Simulation summary

compound  symmetry  case  functional  remark  result
reaction Ir(CO)(NO)(g) + e⁻ → Ir(CO)⁺(g) + NO⁻(g) + e⁻  -  -  r²SCAN-D4//ωB97X-D3(BJ)  not checked against measurements  0 K thermochemical threshold energy 11.46 eV
Si dangling bond with mixed back-bonding (two C, one N) near nitrided-SiO$_{2}$-covered 4H-SiC(11$\bar{2}$0)  -  0.6 Å into the 4H-SiC from interface 1, total charge 0, reaction: Si-H → bare Si + H on a nearby anion  HSE  one path at one site in one model; the products have a lower arrangement; this method missed its lab check  reverse energy barrier 0.75 eV; energy of reaction (final minus initial state) 2.13 eV
bare TiO$_{2}$ anatase (101) surface  -  Mo atom (bonded to 2 O and 2 Cl, and to O of the surface) of intact adsorbed MoO2Cl2, surface coverage 0.86 nm⁻²  r²SCAN on r²SCAN+rVV10 geometries  partly dissociated, with a bond stretched by over 18%; less sure, as electrons probably drifted into a level that the hole pulls down  Bader charge of Mo with the core hole (hole charge included) 2.27 e; adsorbate's uptake of Bader electrons in response to core ionisation (overstates the charge transfer) 0.44
heavily silicon-doped In$_{2}$O$_{3}$ (Ia-3) with 6.25% indium-site substitution (1.9×10²¹ cm⁻³)  -  dopants: neutral and periodic, site neighbors: 6 O, lattice: undoped r2SCAN, site symmetry: -3, SOC: off  TASK on r²SCAN geometries  not checked against measurements; another form is close in energy, and other methods may prefer it  doping-induced shift of the lowest sublevel of the split valence band edge -0.288 eV; Bloch spectral weight of the lowest level of the split VBM 12 %; doping-induced shift of the second-lowest sublevel of the split valence band edge -0.095 eV; second-lowest-sublevel spectral weight of the split valence band edge E$_{v}$ 13 %; shift on doping of the third-lowest level into which the valence band edge splits 0.062 eV; spectral weight of the third-lowest level into which the valence band edge splits 33 %
F_i at the CoSi$_{2}$(111)/3C-SiC(111) CSL interface (both surfaces Si-terminated)  -  one impurity atom per 1.10 nm², near-coincidence match of 9:13 surface cells, in-plane rotation 13.9°, misfit accommodated by straining SiC 1.5% and 1.5%  GGA-PBEsol  not checked against measurements; an idealized interface, with no sites tried inside the SiC  segregation energy of the most favorable segregation site, with respect to an interstitial site in bulk CoSi$_{2}$ (negative for binding) -2.76 eV
B33 ZrAl  -  -  RPBE + Boltzmann transport  the same calculation in r2SCAN missed its lab check  λ$_{a}$ at 295 K, electron mean free path from (ρλ)_a/ρ$_{ph}$,a 3.49 nm; phonon-limited electron mean free path at 295 K along the b axis, calculated as ρλ divided by the phonon-limited resistivity 4.03 nm; phonon-limited electron mean free path at 295 K along the c axis, calculated as ρλ divided by the phonon-limited resistivity 4.46 nm; current-weighted electron MFP along a at 295 K 4.15 nm; b-axis electron mean free path at 295 K (current-weighted average) 4.11 nm; current-weighted electron MFP along c at 295 K 4.76 nm
H$_{2}$O adsorbed at the a-Si$_{3}$N$_{4}$ surface with 4.3 nm⁻² F and 4.3 nm⁻² NH  -  adsorbed as the whole molecule, 0.86 per square nanometre  r²SCAN+rVV10  one small patch, and a learned potential made the glass; the surface is metastable, as it has a lower form; at best metastable, as a reacted form is lower in r2SCAN+rVV10  adsorbate charge state from Bader charge analysis (net charge, electron gain negative) 0.00 e; E$_{vac}$(after adsorption) − E$_{vac}$(before adsorption) 0.15 eV
GeAsSe  Pnna, No. 52  C at an interstitial site (C$_\text{i}$)  DD-RSH-CAM  a lower state may be missing; this method missed its lab check  (0/+1) charge transition level above the VBM 1.03 eV; (0/+1) charge transition level below the CBM 1.45 eV; (-2/0) charge transition level above the VBM 1.88 eV; (-2/0) charge transition level below the CBM 0.60 eV